Computed values

At the r²SCAN+SOC level, the (100) surface of WMoIrAg in Pmma (slab thickness = 8.9 Å) shows a workfunction of 4.9 eV.
According to r²SCAN+SOC, the (110) surface of half-Heusler HfPtPb (slab thickness = 6.8 Å) has a workfunction of 4.4 eV.
According to PBEsol, the (110) surface of NiSn6Bi in C2/m (slab thickness = 17.1 Å) has a workfunction of 4.2 eV.
According to HSE03, the (110) surface of TiIrCoAl in P4mm (slab thickness = 6.4 Å) has a workfunction of 4.9 eV.
According to HSE06, the (100) surface of Fe2Co3Ni4 in C2/m (slab thickness = 10.0 Å) has a workfunction of 4.0 eV.
At the r²SCAN level, a film with its surfaces parallel to the (001) planes of Mn2Zn5 (film thickness ca. 10 Å, Miller–Bravais indices {11-23} in the hexagonal parent, Cr substitution at the outermost Mn positions) shows a workfunction of 3.9 eV.
According to PBEsol, the (11-20) surface of Co2NiAl3 in P3m1 (slab thickness = 5.4 Å) has a workfunction of 4.3 eV.
According to HSE06, the (0001) surface of RhCu2 in P-3m1 (slab thickness = 18.8 Å) (remark: doubtful) has a workfunction of 4.8 eV.
According to HISS, the (101) surface of Y2ScCu3 in P4/mmm (12.7 Å film) has a workfunction of 3.3 eV.
According to WC, the (100) surface of LaOsGe3 in I4mm (slab thickness = 4.4 Å) has a workfunction of 4.0 eV.
At the r²SCAN level, the (101) surface of CaFeC in P4/nmm (12.6 Å film) shows a workfunction of 3.8 eV.
According to LDA, a sheet of TaSnS4 in C2/m (3 layers) (remark: doubtful) has a workfunction of 6.0 eV.
According to r²SCAN, the (11-20) surface of SrAl2 in P6/mmm (slab thickness = 11.6 Å) has a workfunction of 3.8 eV.
At the r²SCAN level, the (110) surface of RhNiCu4 in P4/mmm (slab thickness = 7.3 Å) shows a workfunction of 4.8 eV.
At the HSE06 level, the (101) surface of Ti4FeRh in P4/mmm (slab thickness = 11.4 Å) shows a workfunction of 3.3 eV.
At the LDA level, the (100) surface of NiAg2Cu4 in I4mm (slab thickness = 4.1 Å) (remark: doubtful: the cells may differ in a second way, such as a distortion that only some of them made, so their differences needn't come from the stated change) shows a workfunction of 4.5 eV.